the gas-phase dissociative ionization e⁻ + CrOF2 → CrOF + F⁺ + 2 e⁻ by B2GP-PLYP-D3(BJ)//ωB97X-D3(BJ) (remark: not checked against measurements; spin-contaminated) -> thermochemical threshold at 0 K 22.33 eV
gas-phase dissociative electron attachment e⁻ + NMe2Pr → (CH3)2NCH2CH2 + CH3⁻, parent molecule: N,N-dimethylpropylamine by PBE0-D3(BJ)//ωB97X-D3(BJ) (remark: not checked against measurements) -> thermochemical threshold at 0 K 3.74 eV
gas-phase dissociative electron attachment e⁻ + GaH2(SMe) → GaH(SMe)⁻ + H by ωB97M-V//ωB97X-D3(BJ) (remark: not checked against measurements) -> thermochemical threshold at 0 K 1.61 eV
electron-induced cleavage of a free MnBr(CO)5 molecule into neutral MnBr(CO)4, the CO⁺ fragment ion and 2 outgoing electrons by B2GP-PLYP-D3(BJ)//ωB97X-D3(BJ) (remark: not checked against measurements) -> thermochemical threshold at 0 K 15.42 eV